Q: What does r2SCAN+rVV10 give for the band of the O-H stretch of OH bonded to Si (one mode per cell) at the reacting site after the step O-H* + HfCl4 → O-HfCl3* + HCl on Si(100)-(2×1), with one OH and one H on each dimer, and every OH on the same side of the row (1.2 nm² cell) (remark: the product may have lower forms)?
A: The harmonic wavenumber is 3788 cm-1, the anharmonic wavenumber (Morse estimate) is 3598 cm-1 and the harmonic wavenumber with D in place of H is 2758 cm-1.

Task: estimate the r2SCAN+rVV10 result for the band of the symmetric C-H stretch of CH3 bonded to C (mixed with the symmetric C-H stretch of CH2 bonded to two C; one mode per cell) at the reacting site after the step O-H* + Si(nPr)Cl3 → O-Si(nPr)Cl2* + HCl on α-cristobalite SiO2(101) with 4.9 single silanols per nm² (1.6 nm² cell) (remark: such values missed their lab check in r2SCAN+rVV10; the product may have lower forms).
Answer: harmonic wavenumber 3010 cm-1, anharmonic wavenumber (Morse estimate) 2882 cm-1 and harmonic wavenumber with D in place of H 2163 cm-1